Computed values

Compound  Symmetry  System  Functional  Remark  Emission FWHM at 0 K for electron capture in charge state -1 [eV]
monoclinic HfO2  P21/c  C on O's site, on the O site with 4 Hf neighbours at a mean 2.20 Å, net spin 1 μB at charge -1 and 0 μB at charge -2  DD-r²SCAN  one charge is never the lowest (negative U); such values missed their lab check  0.51